Computed values

compound	symmetry	case	functional	remark	electron affinity [eV]
Pb3SSeTe	C2/m	(110) surface, 12.4-Å-thick slab	PBEsol	-	3.80
Hf2ZrS2Se4	-	sheet	HSE06	-	4.87
Hf4ZrS4Se6	Cm	sheet, 2 layers	HISS	-	4.98
SnGeTe2	Fdd2	(100) surface, 19.4 Å film	OFR2	-	4.15
Ca2MgS3	Immm	(001) surface, 11.6-Å-thick slab	r2SCAN	-	1.47
Rb2PdH4	P42/mnm	(100) surface, 5.8-Å-thick slab	r2SCAN	-	1.09
In3Ga3Se4Te2	Cm	sheet, layer count 1	r2SCAN+D3(BJ)	doubtful	4.00
SnGe4SSe4	R3m	(11-20) surface, 5.9-Å-thick slab	HSE06	-	4.03
CoGeO3	C2/c	(001) surface, 4.9-Å-thick slab	r2SCAN	-	4.21
In3GaTeSe3	Pm	sheet, 2-layer-thick film	r2SCAN+D3(BJ)	doubtful	3.90
Ba2MgB2S6	C2/m	(100) surface, 9.9 Å film	LDA	-	2.79
Pb4S3Se	P21/m	(001) surface, 11.9-Å-thick slab	MS2	-	3.16
BaTaRhO6	P312	(11-20) surface, 7.9 Å film	HISS	-	5.45
TlMnAsI6	P312	(11-20) surface, 3.7 Å film	r2SCAN	-	4.30
Ga8Te3Se5	-	substitutional As on the Se site (AsSe) (site 1 of 5) in a sheet, dopant: As, 6.67%	PBEsol	doubtful	5.35
SrTa2O6	P-31m	(11-20) surface, 10.6-Å-thick slab	HISS	-	2.71
ScZrTaO6	P42nm	(100) surface, 9.6-Å-thick slab	r2SCAN	-	3.95
InSbSeTe2	-	sheet	PBEsol	doubtful	4.87
Hf2S3Se	Pm	sheet, 2-layer-thick film	r2SCAN+D3(BJ)	-	5.07
double perovskite Sr2YSbO6	-	(010) surface, 8.8-Å-thick slab	HSE06	-	2.73
Sn2NiF6	P-3	(10-10) surface, 20.3-Å-thick slab	HSE06	-	2.64
Na4HgP2	R-3m	(11-20) surface, 9.9-Å-thick slab	revTPSS	-	2.49
FrLiZnPo2	I-4m2	(100) surface, 9.1-Å-thick slab	PBEsol	-	3.30
TlAu3O6	C2/m	sheet, layer count 1	HSE06+D3	-	4.28
Pb7S5Se2	P-1	(110) surface, 8.2 Å film	HSE06	-	3.36
In3Se2S2	C2/m	(110) surface, 14.8 Å film	LDA	-	5.21
SrCO3	Ama2	(110) surface, 8.0-Å-thick slab	HISS	-	1.16
BaZnSe2	P42/m	(101) surface, 4.3-Å-thick slab	LDA	-	2.53
ScInS3	-	substitutional La on the Sc site (LaSc) in a sheet, site fraction 1/4	LDA	doubtful	4.80
SrSbO2Cl	P21/m	(010) surface, 4.2-Å-thick slab	HSEsol	-	2.79
Ca2SnTe3	P-3m1	(11-20) surface, 4.5 Å film	TASK	-	1.95
InGaSe3	Cmc21	sheet, 2-layer-thick film	HSE06+D3(BJ)	-	4.68